crystal & symmetry & theory & result & experiment \\
\hline
Ba2HgP2 & I4/mmm & DFT-PBEsol & elastic constant C44 0.77 GPa; Poisson's ratio (Hill average) 0.350 & - \\
CaMgPd2Al2 & P-3m1 & PET-OMAD-S (machine-learned potential) & elastic constant C44 28.54 GPa; Poisson's ratio (Hill average) 0.289; longitudinal speed of sound in a polycrystal 4.830 km/s; transverse speed of sound in a polycrystal 2.629 km/s; elastic Debye temperature 327.2 K & - \\
ZrVBr6 & P-31m & HSE06+D3(BJ) & elastic constant C44 4.57 GPa; highest zone-centre vibration of the computed cell 290.3 cm⁻¹; largest spin moment on one atom 2.569 μB; Poisson's ratio (Hill average) 0.258 & - \\
CaTiO3 & R-3 & DFT-PBEsol & elastic constant C44 58.89 GPa; highest zone-centre vibration of the computed cell 692.4 cm⁻¹; Poisson's ratio (Hill average) 0.312; longitudinal speed of sound in a polycrystal 7.829 km/s; transverse speed of sound in a polycrystal 4.088 km/s; elastic Debye temperature 595.7 K & CaTiO3 (Pnma): Debye temperature = 750 K (calorimetric, from low-temperature heat capacity); CaTiO3 (orthorhombic, Pnma): transverse speed of sound = 5.07 km/s (polycrystal); CaTiO3 (perovskite, Pnma): Poisson's ratio = 0.25, longitudinal speed of sound = 8.84 km/s (isotropic aggregate value) \\
MoSi4C5 & P3m1 & MACE-MPA-0 (machine-learned potential) & elastic constant C44 81.67 GPa; Poisson's ratio (Hill average) 0.258; longitudinal speed of sound in a polycrystal 9.152 km/s; transverse speed of sound in a polycrystal 5.230 km/s; elastic Debye temperature 779.1 K & - \\
ordered In0.6Ga0.4As0.2Sb0.8 & R3m & PET-OMAD-S (machine-learned potential) & elastic constant C44 19.30 GPa; Poisson's ratio (Hill average) 0.289; Vickers hardness (empirical estimate) 3.279 GPa; longitudinal speed of sound in a polycrystal 3.605 km/s; transverse speed of sound in a polycrystal 1.964 km/s; elastic Debye temperature 208.0 K & - \\
NbNiCuIn & F-43m & HSEsol & elastic constant C44 99.67 GPa; Poisson's ratio (Hill average) 0.338; longitudinal speed of sound in a polycrystal 5.294 km/s; transverse speed of sound in a polycrystal 2.619 km/s; elastic Debye temperature 359.4 K & - \\
CdAt2 & I-42d & PET-MAD-S 1.6 (machine-learned potential) & elastic constant C44 6.60 GPa; highest zone-centre vibration of the computed cell 130.8 cm⁻¹; Poisson's ratio (Hill average) 0.348; longitudinal speed of sound in a polycrystal 1.652 km/s; transverse speed of sound in a polycrystal 0.797 km/s; elastic Debye temperature 75.70 K & - \\
K3RbZnAs2 & R3m & SevenNet-0 (machine-learned potential) & elastic constant C44 5.13 GPa; Poisson's ratio (Hill average) 0.298; longitudinal speed of sound in a polycrystal 2.953 km/s; transverse speed of sound in a polycrystal 1.584 km/s; elastic Debye temperature 155.6 K & - \\
Ba2RuRhGe2 & P-4m2 & PET-OMat-S (machine-learned potential) & elastic constant C44 26.58 GPa; Poisson's ratio (Hill average) 0.210; longitudinal speed of sound in a polycrystal 3.590 km/s; transverse speed of sound in a polycrystal 2.174 km/s; elastic Debye temperature 235.6 K & - \\
Sn4S5 & I4/m & PET-OMAD-S (machine-learned potential) & elastic constant C44 12.92 GPa; Poisson's ratio (Hill average) 0.325; longitudinal speed of sound in a polycrystal 4.004 km/s; transverse speed of sound in a polycrystal 2.037 km/s; elastic Debye temperature 236.7 K & - \\
LuCuOTe & P4/nmm & SevenNet-0 (machine-learned potential) & elastic constant C44 14.74 GPa; Poisson's ratio (Hill average) 0.357; longitudinal speed of sound in a polycrystal 3.615 km/s; transverse speed of sound in a polycrystal 1.704 km/s; elastic Debye temperature 216.8 K & - \\